Crystal & Space group & System & Functional & Remark & Quadrupole coupling constant C$_Q$(²⁷Al) [MHz] & N↑ − N↓ in the atom's Voronoi cell [electrons] \\
\hline
wurtzite AlN & P63mc & Zr on Al's site next to interstitial N, charge -1, spin 1/2, about C1 symmetry, nucleus: Al with 4 N at 1.76 to 1.91 Å, 3.36 Å from the atom with the most spin & r2SCAN on HSE06 geometries & this charge is never the stable one & -8.10 & -0.001 \\